Within r2SCAN+rVV10, the reaction O-AlMe2* → O-Al(CH2)* + CH4 (hydrogen transfer between ligands; following O-H* + AlMe3 → O-AlMe2* + CH4; the grafted Al is bonded to one O and one OH of the surface) on hydroxylated (101) surface of α-cristobalite SiO2, 4.9 OH nm⁻², all single silanols (surface cell area 1.63 nm²) is found to have a transition-state interatomic distance of the H–C bond made in the reaction of 1.36 angstrom, a d(C–H) at the TS (bond cleaved) of 1.75 angstrom, a d(Al–C) at the TS (bond cleaved) of 2.17 angstrom and a lower bound on the imaginary frequency of the transition state of 1234 1/cm.